{"formula": "Zr2TaB6", "sg": "P6/mmm", "case": "(11-21) surface", "xc": "r2SCAN meta-GGA", "specific surface energy [J m⁻²]": 2.47}
{"formula": "ZnAlSbTe", "sg": "Pmm2, orthorhombic", "case": "(001) surface", "xc": "r2SCAN+rVV10", "remark": "may be polar", "specific surface energy [J m⁻²]": 0.66}
{"formula": "SrLa₄Si₃O₁₃", "sg": "P6₃, hexagonal", "case": "(10-12) surface", "xc": "r2SCAN meta-GGA", "specific surface energy [J m⁻²]": 1.11}
{"formula": "LiGe₃AsTe₅", "sg": "R3m, rhombohedral", "case": "(0001) surface", "xc": "r2SCAN+rVV10", "remark": "may be polar", "specific surface energy [J m⁻²]": 0.51}
{"formula": "CdMoTeO₆ (cadmium telluromolybdate)", "sg": "P-42₁m, tetragonal", "case": "(001) surface", "xc": "r2SCAN+rVV10", "specific surface energy [J m⁻²]": 0.28}
{"formula": "Mn₃Co₄Al", "sg": "Im-3m, cubic", "case": "(110) surface", "xc": "r2SCAN meta-GGA", "specific surface energy [J m⁻²]": 2.42}
{"formula": "Y₁₆Al₁₅MoO₄₈", "sg": "P-1, triclinic", "case": "(011) surface", "xc": "r2SCAN meta-GGA", "specific surface energy [J m⁻²]": 1.68}
{"formula": "Ca₂Pd₂Sb", "sg": "Fdd2, orthorhombic", "case": "(130) surface", "xc": "r2SCAN meta-GGA", "specific surface energy [J m⁻²]": 0.80}
{"formula": "In₃GaSb₄", "sg": "I-42m, tetragonal", "case": "(110) surface", "xc": "r2SCAN+rVV10", "specific surface energy [J m⁻²]": 0.58}
{"formula": "chalcopyrite MgSnP₂", "case": "(103) surface", "xc": "r2SCAN meta-GGA", "specific surface energy [J m⁻²]": 0.86}
{"formula": "Ta₅Nb₅Mo₂", "sg": "C2/m, monoclinic", "case": "(31-3) surface", "xc": "r2SCAN meta-GGA", "specific surface energy [J m⁻²]": 2.49}
{"formula": "HfTi₅N₅", "sg": "C2/m, monoclinic", "case": "(101) surface", "xc": "r2SCAN meta-GGA", "specific surface energy [J m⁻²]": 1.71}
{"formula": "Ti4As3", "sg": "I-43d", "case": "(310) surface", "xc": "DFT (PBEsol)", "specific surface energy [J m⁻²]": 1.50}
{"formula": "BiAuO₂", "sg": "R-3m, rhombohedral", "case": "(01-12) surface", "xc": "r2SCAN meta-GGA", "specific surface energy [J m⁻²]": 0.03}
{"formula": "CsMgF₃ (caesium magnesium fluoride)", "sg": "Pm-3m, cubic", "case": "(110) surface", "xc": "r2SCAN meta-GGA", "specific surface energy [J m⁻²]": 0.45}
{"formula": "Y2Ti2Co15", "sg": "R-3m", "case": "(01-15) surface", "xc": "r2SCAN meta-GGA", "specific surface energy [J m⁻²]": 2.25}